DFT results

InGaZnO4 in the amorphous phase, In atom (with a share of the trapped electrons; neighbours O at 2.16, 2.16, 2.21 and 2.28 Å; nearest metal In at 3.07 Å; 2.03 Å from the defect) at an O vacancy (charge 0; the missing O was bonded to 3 In and 1 Ga; nearest metals In at 1.8 Å, In at 2.0 Å, In at 2.2 Å, Ga at 2.4 Å and Ga at 3.3 Å)
functional: LAK ΔSCF on r2SCAN geometries
remark: not checked against measurements; a learned potential made the glass
core-level In 3d binding-energy shift (relative to its element's mean in the defect-free film): -0.34 eV